Calculated properties

r2SCAN+rVV10 run on Mo_6 on TiN(111) whose next N layer is fully replaced by O, lowest in energy among the heaped or upright isomers (remark: an idealized termination) finished: r_min(Mo-Mo) within the cluster = 2.18 Å, distance to the nearest surface O atom = 2.04 Å, cluster net charge from Bader analysis = 2.43 e, μ_spin(cluster), Hirshfeld = 0.9 μB, adhesion energy of the cluster to the support, without cluster relaxation energy (positive = attractive) = 7.91 eV
r2SCAN+rVV10 run on a 6-atom Mo cluster on Ru(0001), lowest heaped or upright form finished: r_min(Mo-Mo) within the cluster = 2.31 Å, distance to the nearest surface Ru atom = 2.44 Å, cluster net charge from Bader analysis = 1.68 e, μ_spin(cluster), Hirshfeld = 0.0 μB, adhesion energy of the cluster to the support, without cluster relaxation energy (positive = attractive) = 18.06 eV
r2SCAN+rVV10 run on a 4-atom Mo cluster on α-cristobalite SiO2(101) with 4.9 single silanols per nm², lowest heaped or upright form (remark: may include a change of the surface itself) finished: r_min(Mo-Mo) within the cluster = 2.19 Å, distance to the nearest surface O atom = 2.26 Å, cluster net charge from Bader analysis = 0.20 e, μ_spin(cluster), Hirshfeld = 0.0 μB, adhesion energy of the cluster to the support, without cluster relaxation energy (positive = attractive) = 2.19 eV